Computed values

trigonal ZnGa3ON3 [#156] by r2SCAN+rVV10 → volume 11.4 Å³ per atom
Nd3TaO7 [C2221], Ca on Nd's site by derived from HSE06, and from the study of a defect (r2SCAN, against HSE06's band edges, with one trapped carrier's self-interaction removed) (remark: 4f levels left out) → distance of the dopant's acceptor level from the nearer band edge 0.89 eV
orthorhombic Na2TeO4 (disodium tellurate) [#60] by DFT-r2SCAN → density 4.37 g/cm³, cohesive energy 3.82 eV/atom [measured: density 4.28 g/cm³ (orthorhombic, measured density)]
BaTeO3 [P21/m] by DFT-r2SCAN → bulk modulus 48 GPa
orthorhombic Zr2Cu2Si3 [#63], (010) surface by DFT-r2SCAN → surface energy 1.14 J/m²
trigonal Bi4P2Te3 [#164] by DFT-HSE06 → calculated band gap 0.39 eV
monoclinic MnGe2Se4 [#11] by DFT-HSE06 → calculated least direct gap 1.21 eV
Ti2CdC MAX phase by DFT-r2SCAN → bulk modulus 124 GPa
triclinic Zn15SnSi8O32 [#1], (010) surface by DFT-r2SCAN → surface energy 0.72 J/m²
MgInGaTe4 [I-4] by the study of doping limits (r2SCAN+rVV10, against HSE06's band edges) → n-type doping limit below the conduction-band bottom 0.67 eV, p-type doping limit above the valence-band top 0.74 eV, higher doping limit 0.74 eV
tetragonal Ba7SrW8O32 [#82], (102) surface by DFT-r2SCAN → surface energy 0.54 J/m²
chalcopyrite magnesium germanium diarsenide by r2SCAN+rVV10 → density 4.20 g/cm³, energy above competing phases 13 meV/atom, cohesive energy 3.35 eV/atom
pyrochlore terbium titanate, (110) surface by DFT-r2SCAN (remark: 4f levels left out) → ionization potential 5.92 eV
monoclinic CaLaFeSnO6 [#7] by DFT-HSE06 → energy of formation -2.49 eV per atom
monoclinic YTa3N6 [#11], Na in an interstitial position (Na_{i}) by DFT-r2SCAN → volume that one added Na atom takes up 22.8 Å³, change of the cell's net moment with one Na atom added 0.00 μB
gamma-InSe [R3m] by rev-vdW-DF2 → energy of formation -0.49 eV per atom [measured: formation enthalpy -118 kJ/mol (rhombohedral, 298 K)]